Computed values

Within r2SCAN+rVV10, the reaction O-SiH2(NHtBu)* + H → O-SiH2* + tBuNH2 (ligand's removal by a hydrogen atom; following O-H* + SiH2(NHtBu)2 → O-SiH2(NHtBu)* + tBuNH2; the grafted Si is bonded to one O of the surface) on hydroxylated α-cristobalite SiO₂(101) with 4.9 single silanols per nm² (1.63 nm² cell) (remark: the saddle covers only part of the step) is found to have a zero-point correction to the activation barrier (from the adsorbed state) of 0.09 eV and a zero-point correction to the transition-state energy (relative to the separated reactants) of 0.12 eV.
The reaction SiCl2(g) + Cl* → SiCl3* (insertion in a surface bond) at a surface Si atom on Si(001)-(2×1):Cl at an in-plane strain of +3.0% (2.51 nm² cell) was studied in r2SCAN+rVV10, where its zero-point correction to the activation barrier (from the adsorbed state) equals 0.00 eV, its zero-point correction to the transition-state energy (relative to the separated reactants) equals 0.02 eV, its zero-point correction to the adsorption energy before reaction equals 0.01 eV and its zero-point correction to the reaction energy (from the separated reactants to the product) equals 0.07 eV.